First-principles data

Within RPBE, diffusion of nitrogen in bulk iridium (remark: the same calculation in r2SCAN missed its lab check) is found to have an excess energy of N on a substitutional site over the most favorable N configuration there of 0.81 eV and an energy of the N interstitial relative to the lowest-energy N configuration there of 0.00 eV.

Within r2SCAN meta-GGA, N diffusion along the coincidence interface of Mo(110) with N-terminated TiN(111) (matched at 14:13 surface cells, rotated by 0.8°, TiN strained by 0.2% and -2.7%) (remark: this method missed its lab check; an idealized interface) is found to have an excess energy of N on a substitutional site over the most favorable N configuration there of 0.96 eV and an energy of the N interstitial relative to the lowest-energy N configuration there of 0.00 eV.

N diffusion along the coincidence interface of W(001) with TiN(001) (matched at 8:9 surface cells, rotated by 45°, TiN strained by -0.2% and -0.2%) was studied in r2SCAN meta-GGA (remark: this method missed its lab check; an idealized interface; metastable, as the host can rebuild around the defect), where its excess energy of N on a substitutional site over the most favorable N configuration there equals 1.00 eV.

N diffusion along the coincidence interface of Mo(110) with Ru(0001) (matched at 15:16 surface cells, rotated by 24.7°, Ru strained by 3% and 0.9%) was studied in r2SCAN meta-GGA (remark: this method missed its lab check; an idealized interface), where its excess energy of N on a substitutional site over the most favorable N configuration there equals 0.91 eV and its energy of the N interstitial relative to the lowest-energy N configuration there equals 0.00 eV.